DFT results

ordered In0.75Al0.25As (space group P-43m, no. 215), point defect Fe_i, ordered alloy; HSE06; nearest-neighbour Fe–As distance, charge state +2: 2.50 Å; nearest-neighbour Fe–As distance, charge state +1: 2.46 Å
cubic BN, (C_N + C_N) complex, charge -1, spin 1/2, about C2v symmetry, nucleus: C with 4 B at 1.56 to 1.62 Å, part of the defect and with the most spin, mean of 2 alike; HSE06; smallest-magnitude principal component of the carbon-13 HFC tensor: 0.96 MHz; principal ¹³C hyperfine coupling constant of intermediate magnitude: 1.02 MHz; ¹³C hyperfine principal value Azz (largest in magnitude): 93.9 MHz; core-polarization contribution to the ¹³C isotropic hyperfine coupling constant: -33.7 MHz